Computed values

ωB97M-V//PBE0-D3(BJ) gives the gas-phase reaction WO2Cl2 → WO2Cl + Cl a reaction enthalpy ΔrH at T = 298 K of 438.9 kJ mol⁻¹.

PBE0-D3(BJ) predicts that the gas-phase reaction Si(NiPr2)(OMe)3 → SiH(OMe)3 + iPrN=CMe2 (remark: not checked against measurements) has a reaction enthalpy ΔHr at T = 298 K of 144.0 kJ mol⁻¹ and a reaction entropy ΔSr (298 K, 1 bar) of 211 J/(mol K).

PW6B95-D3(BJ)//ωB97X-D3(BJ) gives the gas-phase insertion CuCl + SiF2 → Cu(SiClF2) (remark: the same calculation in ωB97M-V missed its lab check on transition metals' reaction enthalpies) an enthalpy change of the reaction at 298 K of -178.1 kJ mol⁻¹.

ωB97M(2)//PBE0-D3(BJ) gives the gas-phase reaction As(NiPr2)3 → As(NHiPr)(NiPr2)2 + propene (remark: not checked against measurements) a reaction enthalpy ΔHr at T = 298 K of 43.6 kJ mol⁻¹.

ωB97M(2)//PBE0-D3(BJ) predicts that the gas-phase reaction IrCp(C2H4)2 + H2 → IrH(C2H4)2 + CpH (remark: not checked against measurements) has a reaction enthalpy ΔHr at T = 298 K of 221.4 kJ mol⁻¹.

r²SCAN-D4//ωB97X-D3(BJ) predicts that the gas-phase reaction SiCl(CH3)3 + SiF(OSiH3)3 → SiF(CH3)3 + SiCl(OSiH3)3 (second reactant: a molecular model of a fluoride; surface modeled: silica) (remark: not checked against measurements) has an enthalpy change of the reaction at 298 K of 11.2 kJ mol⁻¹.

PW6B95-D3(BJ)//ωB97X-D3(BJ) gives the addition WOF4(g) + HCl(g) → W(OH)ClF4(g) (remark: not checked against measurements) an enthalpy change of the reaction at 298 K of -5.8 kJ mol⁻¹.

optB88-vdW//PBE0-D3(BJ) gives the gas-phase reaction Al(CH3CH(CH2)CH3)2(N(CH3)2) → Al(CH3CH(CH2)CH2)(CH3CH(CH2)CH3) + HN(CH3)2 (remark: not checked against measurements) a reaction enthalpy ΔrH at T = 298 K of 192.1 kJ mol⁻¹.

r²SCAN-D4//PBE0-D3(BJ) gives the gas-phase reaction SiMe3(vinyl) → SiHMe3 + C2H2 (remark: not checked against measurements) a reaction enthalpy ΔHr at T = 298 K of 191.9 kJ mol⁻¹.

CCSD(T)//PBE0-D3(BJ) gives the gas-phase reaction CO → C + O (remark: not checked against measurements) a reaction enthalpy ΔrH at T = 298 K of 1059.3 kJ mol⁻¹.

PBE0-D3(BJ)//ωB97X-D3(BJ) predicts that gas-phase abstraction from SiH3I by atomic hydrogen to form SiH3 and HI has an enthalpy change of the reaction at 298 K of 16.3 kJ mol⁻¹.

r²SCAN-D4//PBE0-D3(BJ) gives the gas-phase reaction Ti(NEt2)4 + HF → TiF(NEt2)3 + HNEt2 (remark: not checked against measurements) a reaction enthalpy ΔHr at T = 298 K of -135.3 kJ mol⁻¹.

r²SCAN-D4//PBE0-D3(BJ) predicts that the gas-phase reaction Mn(iPr-amd)2 + NH3 → Mn(NH2)(iPr-amd) + HiPr-amd (iPr-amd: N,N'-diisopropylacetamidinato) (remark: not checked against measurements) has a reaction enthalpy ΔHr at T = 298 K of 89.8 kJ mol⁻¹.

PW6B95-D3(BJ)//ωB97X-D3(BJ) gives the gas-phase oxidative-addition pathway from Ni(PF3)3 + SiH2Cl2 to Ni(SiH2Cl)Cl(PF3)3 (remark: the same calculation in ωB97M-V missed its lab check on transition metals' reaction enthalpies; a species has a lower, rearranged form) an enthalpy change of the reaction at 298 K of 13.8 kJ mol⁻¹.

r²SCAN-D4//PBE0-D3(BJ) predicts that the gas-phase reaction W(OEt)6 → W(OH)(OEt)5 + C2H4 (remark: not checked against measurements) has a reaction enthalpy ΔHr at T = 298 K of 73.4 kJ mol⁻¹.

ωB97M-V//PBE0-D3(BJ) predicts that the gas-phase reaction ScEt3 + H2O → ScEt2(OH) + C2H6 (remark: not checked against measurements) has a reaction enthalpy ΔHr at T = 298 K of -197.1 kJ mol⁻¹, a ΔGr at 298 K and 1 bar of -197 kJ mol⁻¹, a ΔGr at 500 K and 1 bar of -198 kJ mol⁻¹ and a ΔGr at 700 K and 1 bar of -199 kJ mol⁻¹.

PW6B95-D3(BJ)//ωB97X-D3(BJ) gives the gas-phase reaction HfI4 + Si(CH3)(OSiH3)3 → Hf(CH3)I3 + SiI(OSiH3)3 (second reactant: a molecular model of a methyl; surface modeled: a low-k organosilicate) (remark: not checked against measurements) an enthalpy change of the reaction at 298 K of 109.0 kJ mol⁻¹.

r²SCAN-D4//ωB97X-D3(BJ) gives the gas-phase protolysis SiH(CH3)3 + HCOOH → Si(CH3)3(OCHO) + H2 an enthalpy change of the reaction at 298 K of -101.6 kJ mol⁻¹.

ωB97M-V//ωB97X-D3(BJ) predicts that the gas-phase oxidative addition Ru(C2H5)Cp(CO) + H2 → RuH2(C2H5)Cp(CO) (remark: this method missed its lab check on transition metals' reaction enthalpies; a species has a lower, rearranged form) has an enthalpy change of the reaction at 298 K of -24.6 kJ mol⁻¹, a molar Gibbs energy change on reaction at 100 °C and a pressure of 1 bar of 18.3 kJ mol⁻¹, a molar Gibbs energy change on reaction at 200 °C and a pressure of 1 bar of 30.5 kJ mol⁻¹, a molar Gibbs energy change on reaction at 300 °C and a pressure of 1 bar of 42.8 kJ mol⁻¹ and a molar Gibbs energy change on reaction at 400 °C and a pressure of 1 bar of 55.2 kJ mol⁻¹.

ωB97M-V//ωB97X-D3(BJ) predicts that the gas-phase oxidative addition RhCp + H2O → RhHCp(OH) (remark: this method missed its lab check on transition metals' reaction enthalpies) has an enthalpy change of the reaction at 298 K of -86.5 kJ mol⁻¹, a molar Gibbs energy change on reaction at 100 °C and a pressure of 1 bar of -29.5 kJ mol⁻¹, a molar Gibbs energy change on reaction at 200 °C and a pressure of 1 bar of -13.9 kJ mol⁻¹, a molar Gibbs energy change on reaction at 300 °C and a pressure of 1 bar of 1.7 kJ mol⁻¹ and a molar Gibbs energy change on reaction at 400 °C and a pressure of 1 bar of 17.1 kJ mol⁻¹.

ωB97M-V//PBE0-D3(BJ) gives the gas-phase reaction V(NtBu)(OtBu)3 → V(NtBu)(OH)(OtBu)2 + Me2C=CH2 (remark: not checked against measurements) a reaction enthalpy ΔHr at T = 298 K of 75.6 kJ mol⁻¹, a ΔGr at 298 K and 1 bar of 15 kJ mol⁻¹, a ΔGr at 500 K and 1 bar of -29 kJ mol⁻¹ and a ΔGr at 700 K and 1 bar of -72 kJ mol⁻¹.

CCSD(T)//PBE0-D3(BJ) gives the gas-phase reaction SnH3(NEtMe) → SnH2 + HNEtMe (remark: not checked against measurements) a reaction enthalpy ΔHr at T = 298 K of 63.0 kJ mol⁻¹.

CCSD(T)//PBE0-D3(BJ) predicts that the gas-phase reaction SbH2(NEt2) → SbH + HNEt2 (remark: not checked against measurements) has a reaction enthalpy ΔHr at T = 298 K of 67.5 kJ mol⁻¹.

r²SCAN-D4//PBE0-D3(BJ) gives the gas-phase reaction Sb(OiPr)3 → SbH(OiPr)2 + Me2CO (remark: not checked against measurements) a reaction enthalpy ΔHr at T = 298 K of 107.6 kJ mol⁻¹.